Calculated properties

| crystal | symmetry | functional | result |
|---|---|---|---|
| Fe2ZrO5 | C2/c | r2SCAN | net magnetic moment 0.00 μB per atom |
| Ti2Nb3C | P-1 | r2SCAN | density 6.85 g/cm³; energy above competing phases 31 meV/atom; cohesive energy 6.39 eV/atom; states at Fermi level 0.93 per eV per atom |